Computed values

(010)-oriented Sr2PbSnO6 surface (P21/c), 11.8 Å film
functional: DFT (r2SCAN)
conduction band minimum below the vacuum level: 5.13 eV

AgCl (R3m), (11-20) surface, 6.3 Å film
functional: DFT-PBEsol
conduction band minimum below the vacuum level: 4.46 eV
experiment: AgCl (Fm-3m): electron affinity 3 eV

(10-10)-oriented KRhSe2 surface (P-3m1), 13.2 Å film
functional: hybrid DFT (HSE06)
conduction band minimum below the vacuum level: 2.93 eV

hafnium oxide, film with its surfaces parallel to the (110) planes, about 11 Å thick, with S for the outermost O
functional: DFT-PBEsol
conduction band minimum below the vacuum level: 3.90 eV

(010)-oriented double perovskite Ca2AlTaO6 surface, 5.4 Å film
functional: DFT (r2SCAN)
conduction band minimum below the vacuum level: 1.38 eV

InSb2S4F, substitutional Ge on the Sb site (Ge_Sb) (5-fold site) in a sheet, 1 in 8
functional: hybrid DFT (HSE06)
remark: doubtful
conduction band minimum below the vacuum level: 4.79 eV

(110)-oriented Ba2SrSeO6 surface (Fm-3m), 8.8 Å film
functional: r2SCAN+SOC
conduction band minimum below the vacuum level: 2.70 eV

InGaSTe, two-dimensional (2D) nanosheet
functional: DFT (r2SCAN)
remark: doubtful
conduction band minimum below the vacuum level: 4.30 eV

SiO2 (P21/c), (001) surface, 12.3 Å film
functional: r2SCAN+D3(BJ)-ATM
conduction band minimum below the vacuum level: 2.21 eV
experiment: SiO2 (amorphous): electron affinity 0.9 eV (298 K)

BaPdTe, film with its surfaces parallel to the (110) planes, about 11 Å thick (on the ordered crystal's own axes)
functional: DFT (r2SCAN)
conduction band minimum below the vacuum level: 2.74 eV

Tl2ZrBr6, film with its surfaces parallel to the (001) planes, about 12 Å thick (on the ordered crystal's own axes), with Cl for the outermost Br
functional: DFT (r2SCAN)
conduction band minimum below the vacuum level: 3.93 eV

(100)-oriented Al5P2As3 surface (C2), 8.8 Å film
functional: DFT (LDA)
conduction band minimum below the vacuum level: 4.62 eV

KNaZnSe2, film with its surfaces parallel to the (001) planes, about 8 Å thick (on the ordered crystal's own axes), with S for the outermost Se
functional: DFT (r2SCAN)
conduction band minimum below the vacuum level: 2.15 eV

(010)-oriented LaTaN2O surface (Pmc21), 11.3 Å film
functional: HISS
conduction band minimum below the vacuum level: 3.04 eV

HgAsP, film with its surfaces parallel to the (11-20) planes, about 9 Å thick (on the ordered crystal's own axes)
functional: HSE12s
remark: doubtful: this k-mesh is coarse for a metal
conduction band minimum below the vacuum level: 4.49 eV

(110)-oriented Mg2TaN3 surface (C2/c), 5.0 Å film
functional: hybrid DFT (HSE06)
conduction band minimum below the vacuum level: 2.18 eV

(010)-oriented Cd2HgS3 surface (Cmc21), 10.8 Å film
functional: DFT (r2SCAN)
conduction band minimum below the vacuum level: 4.56 eV

(100)-oriented AuAsO4 surface (I-4), 9.0 Å film
functional: DFT (LDA)
conduction band minimum below the vacuum level: 6.47 eV

Pb6Se5Te (P-3m1), (10-10) surface, 7.5 Å film
functional: rSCAN
conduction band minimum below the vacuum level: 4.15 eV

V2AgO6 (P-1), (100) surface, 6.9 Å film
functional: DFT (r2SCAN)
remark: doubtful
conduction band minimum below the vacuum level: 6.63 eV

Rb2TeO2F4, film with its surfaces parallel to the (110) planes, about 10 Å thick ({10-10} on the underlying hexagonal axes), with Tl for the outermost Rb
functional: DFT (LDA)
conduction band minimum below the vacuum level: 3.85 eV

GaAl3N2P2 (Cm), (010) surface, 3.5 Å film
functional: hybrid DFT (HSE06)
conduction band minimum below the vacuum level: 2.76 eV

bismuth selenobromide, substitutional As on the Se site (As_Se) in a sheet, 1 in 12
functional: DFT (r2SCAN)
remark: doubtful
conduction band minimum below the vacuum level: 5.86 eV

(11-20)-oriented La2FePdO6 surface (R-3), 8.5 Å film
functional: HISS
remark: not the ground state
conduction band minimum below the vacuum level: 5.27 eV

Sc2S2Te (Immm), (010) surface, 12.6 Å film
functional: EV93
conduction band minimum below the vacuum level: 3.76 eV

indium vanadate, film with its surfaces parallel to the (001) planes, about 7 Å thick
functional: DFT-PBEsol
conduction band minimum below the vacuum level: 4.84 eV

(010)-oriented Mg2Cd2S3Se surface (Cm), 8.2 Å film
functional: DFT (r2SCAN)
conduction band minimum below the vacuum level: 3.58 eV

(010)-oriented TlCNS surface (Pbcm), 10.0 Å film
functional: TM
conduction band minimum below the vacuum level: 3.40 eV

HfTeSe4, two-dimensional (2D) nanosheet
functional: DFT-PBEsol
conduction band minimum below the vacuum level: 4.53 eV

(001)-oriented BiGaO3 surface (Pnma), 10.8 Å film
functional: N12-SX
remark: doubtful: the cells may differ in a second way, such as a distortion that only some of them made, so their differences needn't come from the stated change
conduction band minimum below the vacuum level: 1.62 eV

(001)-oriented BaIrO5 surface (P-1), 13.2 Å film
functional: hybrid DFT (HSE06)
remark: doubtful
conduction band minimum below the vacuum level: 4.92 eV

(010)-oriented Rb2HOCl surface (P21/m), 6.6 Å film
functional: DFT-PBEsol
conduction band minimum below the vacuum level: 1.26 eV